ordered Sn<sub>0.25</sub>Ge<sub>0.25</sub>Si<sub>0.5</sub>O<sub>2</sub> (Imm2, orthorhombic) by r2SCAN (remark: doubtful: the cell and its end members may not have kept one structure) → energy of mixing from SnSiO4 and GeSiO4 in the I41md structure 24.73 meV/atom